Calculated properties

## Na3ClBr2 [P-3m1]
PBEsol results
elastic constant C13: 16.43 GPa
elastic constant C33: 36.35 GPa
elastic constant C44: 16.41 GPa
Poisson's ratio (Hill average): 0.261
longitudinal speed of sound in a polycrystal: 3.705 km/s
transverse speed of sound in a polycrystal: 2.107 km/s

## lithium copper titanium sulfide (Li2Cu2TiS4) [I-42m]
PBEsol results
elastic constant C13: 28.45 GPa
elastic constant C33: 56.00 GPa
elastic constant C44: 9.91 GPa
Poisson's ratio (Hill average): 0.320
longitudinal speed of sound in a polycrystal: 4.713 km/s
transverse speed of sound in a polycrystal: 2.427 km/s

## GaB2P3 [P3m1]
HISS results
elastic constant C13: 51.69 GPa
elastic constant C33: 364.1 GPa
elastic constant C44: 104.2 GPa
Poisson's ratio (Hill average): 0.173
Vickers hardness (empirical estimate): 17.56 GPa
longitudinal speed of sound in a polycrystal: 9.022 km/s

## zinc scandium gallium oxide (Zn2ScGa3O8) [R-3m]
PBEsol results
elastic constant C13: 111.9 GPa
elastic constant C33: 308.1 GPa
elastic constant C44: 66.90 GPa
Poisson's ratio (Hill average): 0.313
longitudinal speed of sound in a polycrystal: 6.998 km/s
transverse speed of sound in a polycrystal: 3.653 km/s

## lithium tantalum oxide (LiTaO2) [P6_3/mmc]
LDA results
elastic constant C13: 54.38 GPa
elastic constant C33: 270.6 GPa
elastic constant C44: 70.51 GPa
Poisson's ratio (Hill average): 0.228
longitudinal speed of sound in a polycrystal: 5.898 km/s
transverse speed of sound in a polycrystal: 3.501 km/s

## Zn5Se3Te2 [R3m]
PBEsol results
elastic constant C13: 34.12 GPa
elastic constant C33: 106.8 GPa
elastic constant C44: 22.95 GPa
Poisson's ratio (Hill average): 0.301
longitudinal speed of sound in a polycrystal: 4.094 km/s
transverse speed of sound in a polycrystal: 2.184 km/s

## barium magnesium phosphide (BaMg5P4) [P-3m1]
optB88-vdW results
elastic constant C13: 30.69 GPa
elastic constant C33: 105.5 GPa
elastic constant C44: 37.16 GPa
Poisson's ratio (Hill average): 0.261
longitudinal speed of sound in a polycrystal: 6.048 km/s
transverse speed of sound in a polycrystal: 3.438 km/s

## MoNi2Al [P4/mmm]
HSE06 results
elastic constant C13: 173.8 GPa
elastic constant C33: 281.8 GPa
elastic constant C44: 149.0 GPa
Poisson's ratio (Hill average): 0.301
longitudinal speed of sound in a polycrystal: 6.522 km/s
transverse speed of sound in a polycrystal: 3.479 km/s

## Zr2CSn [R-3m]
PBEsol results
elastic constant C13: 91.57 GPa
elastic constant C33: 236.5 GPa
elastic constant C44: 49.28 GPa
Drude plasma energy (mean over directions): 4.742 eV
Drude plasma energy (in the basal plane): 5.295 eV
Drude plasma energy (along c): 3.374 eV

## WNb2Al [P4/mmm]
PBEsol results
elastic constant C13: 150.9 GPa
elastic constant C33: 251.7 GPa
elastic constant C44: 92.18 GPa
Drude plasma energy (mean over directions): 4.027 eV
Drude plasma energy (in the basal plane): 4.275 eV
Drude plasma energy (along c): 3.477 eV

## MgYSn2 intermetallic [P4/mmm]
HSE06 results
elastic constant C13: 42.82 GPa
elastic constant C33: 114.6 GPa
elastic constant C44: 23.87 GPa
Poisson's ratio (Hill average): 0.327
longitudinal speed of sound in a polycrystal: 3.914 km/s
transverse speed of sound in a polycrystal: 1.986 km/s

## HfCuNi intermetallic [I4mm]
PBEsol results
elastic constant C13: 119.4 GPa
elastic constant C33: 291.6 GPa
elastic constant C44: 62.30 GPa
Drude plasma energy (mean over directions): 4.406 eV
Drude plasma energy (in the basal plane): 4.659 eV
Drude plasma energy (along c): 3.849 eV

## barium copper silicide (Ba2CuSi) [R3m]
PBEsol results
elastic constant C13: 6.28 GPa
elastic constant C33: 30.06 GPa
elastic constant C44: 1.19 GPa
Drude plasma energy (mean over directions): 2.700 eV
Drude plasma energy (in the basal plane): 2.870 eV
Drude plasma energy (along c): 2.324 eV

## Cs2TeI4 [I4/mmm]
PBEsol results
elastic constant C13: 4.83 GPa
elastic constant C33: 12.02 GPa
elastic constant C44: 4.97 GPa
Poisson's ratio (Hill average): 0.246
longitudinal speed of sound in a polycrystal: 1.815 km/s
transverse speed of sound in a polycrystal: 1.053 km/s

## Be2SeTe [I-42d]
LDA results
elastic constant C13: 49.63 GPa
elastic constant C33: 120.8 GPa
elastic constant C44: 61.54 GPa
Poisson's ratio (Hill average): 0.225
longitudinal speed of sound in a polycrystal: 5.300 km/s
transverse speed of sound in a polycrystal: 3.158 km/s

## nickel gallate [P-3m1]
rVV10 results
elastic constant C13: 67.40 GPa
elastic constant C33: 97.09 GPa
elastic constant C44: 38.83 GPa
Poisson's ratio (Hill average): 0.303

## magnesium cadmium tin oxide (MgCdSn2O6) [R3]
PBEsol results
elastic constant C13: 109.3 GPa
elastic constant C33: 232.6 GPa
elastic constant C44: 76.98 GPa
Poisson's ratio (Hill average): 0.299
longitudinal speed of sound in a polycrystal: 6.411 km/s
transverse speed of sound in a polycrystal: 3.435 km/s

## dihafnium sulfide [P-3m1]
r2SCAN results
elastic constant C13: 104.5 GPa
elastic constant C33: 226.3 GPa
elastic constant C44: 102.0 GPa
Poisson's ratio (Hill average): 0.293
longitudinal speed of sound in a polycrystal: 4.565 km/s
transverse speed of sound in a polycrystal: 2.472 km/s

## platinum tin sulfide (PtSn3S8) [R-3m]
PBEsol results
elastic constant C13: 20.56 GPa
elastic constant C33: 104.0 GPa
elastic constant C44: 27.11 GPa
Poisson's ratio (Hill average): 0.227
longitudinal speed of sound in a polycrystal: 4.028 km/s
transverse speed of sound in a polycrystal: 2.394 km/s

## Zr2WIn intermetallic [P4/mmm]
PBEsol results
elastic constant C13: 105.8 GPa
elastic constant C33: 146.7 GPa
elastic constant C44: 61.67 GPa
Drude plasma energy (mean over directions): 4.042 eV
Drude plasma energy (in the basal plane): 4.368 eV
Drude plasma energy (along c): 3.295 eV

## Cu2IrZn [P4/mmm]
PBEsol results
elastic constant C13: 171.0 GPa
elastic constant C33: 261.2 GPa
elastic constant C44: 116.7 GPa
Poisson's ratio (Hill average): 0.336
longitudinal speed of sound in a polycrystal: 4.870 km/s
transverse speed of sound in a polycrystal: 2.421 km/s

## Cd4HgS5 [I-4m2]
PBEsol results
elastic constant C13: 54.85 GPa
elastic constant C33: 73.27 GPa
elastic constant C44: 25.77 GPa
Poisson's ratio (Hill average): 0.371
longitudinal speed of sound in a polycrystal: 3.942 km/s
transverse speed of sound in a polycrystal: 1.785 km/s

## SrMgAuAg intermetallic [R3m]
PBEsol results
elastic constant C13: 23.87 GPa
elastic constant C33: 51.72 GPa
elastic constant C44: 18.13 GPa
Drude plasma energy (mean over directions): 5.616 eV
Drude plasma energy (in the basal plane): 6.240 eV
Drude plasma energy (along c): 4.091 eV

## strontium lead tungsten oxide (SrPbWO6) [P312]
PBEsol results
elastic constant C13: 47.71 GPa
elastic constant C33: 79.66 GPa
elastic constant C44: 30.87 GPa
Poisson's ratio (Hill average): 0.334
longitudinal speed of sound in a polycrystal: 4.204 km/s
transverse speed of sound in a polycrystal: 2.101 km/s

## CaPbSSe [R3m]
PBEsol results
elastic constant C13: 42.16 GPa
elastic constant C33: 89.67 GPa
elastic constant C44: 45.64 GPa
Poisson's ratio (Hill average): 0.260
longitudinal speed of sound in a polycrystal: 4.131 km/s
transverse speed of sound in a polycrystal: 2.353 km/s

## CrPd4 intermetallic [I4/m]
PBEsol results
remark: not the ground state
elastic constant C13: 163.2 GPa
elastic constant C33: 230.9 GPa
elastic constant C44: 88.59 GPa
largest spin moment on one atom: 2.874 μB
Poisson's ratio (Hill average): 0.349
longitudinal speed of sound in a polycrystal: 4.939 km/s

## PbTiTeO6 [P312]
PBEsol results
elastic constant C13: 58.57 GPa
elastic constant C33: 105.1 GPa
elastic constant C44: 39.47 GPa
Poisson's ratio (Hill average): 0.314
longitudinal speed of sound in a polycrystal: 5.012 km/s
transverse speed of sound in a polycrystal: 2.610 km/s

## potassium gallium bromide (K4GaBr5) [I4]
PBEsol results
elastic constant C13: 5.02 GPa
elastic constant C33: 34.01 GPa
elastic constant C44: 4.49 GPa
Poisson's ratio (Hill average): 0.287
longitudinal speed of sound in a polycrystal: 2.919 km/s
transverse speed of sound in a polycrystal: 1.594 km/s

## Sn3SSe5 [P3m1]
rev-vdW-DF2 results
elastic constant C13: 18.83 GPa
elastic constant C33: 28.17 GPa
elastic constant C44: 9.91 GPa
Poisson's ratio (Hill average): 0.268

## SrGaAlTe4 [P4/nbm]
PBEsol results
elastic constant C13: 15.24 GPa
elastic constant C33: 69.98 GPa
elastic constant C44: 17.85 GPa
Poisson's ratio (Hill average): 0.243
longitudinal speed of sound in a polycrystal: 3.113 km/s
transverse speed of sound in a polycrystal: 1.812 km/s

## SrMgAg2 intermetallic [R-3m]
HSE06 results
elastic constant C13: 17.79 GPa
elastic constant C33: 39.57 GPa
elastic constant C44: 14.36 GPa
Poisson's ratio (Hill average): 0.281
longitudinal speed of sound in a polycrystal: 3.307 km/s
transverse speed of sound in a polycrystal: 1.824 km/s

## Zr2RuHg [P4/mmm]
PBEsol results
elastic constant C13: 118.8 GPa
elastic constant C33: 182.8 GPa
elastic constant C44: 38.36 GPa
Poisson's ratio (Hill average): 0.363
longitudinal speed of sound in a polycrystal: 4.382 km/s
transverse speed of sound in a polycrystal: 2.034 km/s